{"formula": "Mo3Sb7", "sg": "Im-3m", "xc": "PBE0", "Mo spin moment [μ_B]": 0.00}
{"formula": "molybdenum(V) fluoride", "sg": "C2/m", "xc": "HSE06+D3", "remark": "D3 may have made this false", "Mo spin moment [μ_B]": 0.48}
{"formula": "Mo5Ge3", "sg": "P63/mcm", "xc": "HSE06+D3", "Mo spin moment [μ_B]": 0.43}
{"formula": "MoOCl2", "sg": "C2/m", "xc": "r2SCANh", "Mo spin moment [μ_B]": 0.73}
{"formula": "molybdenum(III) bromide", "sg": "Pmmn", "xc": "optB86b-vdW", "Mo spin moment [μ_B]": 1.51}
{"formula": "molybdenum(III) sulfide", "sg": "P21/m", "xc": "revTPSS", "Mo spin moment [μ_B]": 0.00}
{"formula": "δ-molybdenum mononitride", "sg": "P63mc", "xc": "rVV10", "Mo spin moment [μ_B]": 0.00}
{"formula": "monoclinic MoO2", "sg": "P21/c", "xc": "r2SCAN+U", "Mo spin moment [μ_B]": 1.24}
{"formula": "red bronze KMo3O9", "sg": "C2/m", "xc": "BLYP", "remark": "it relaxed far from the starting structure", "Mo spin moment [μ_B]": 0.00}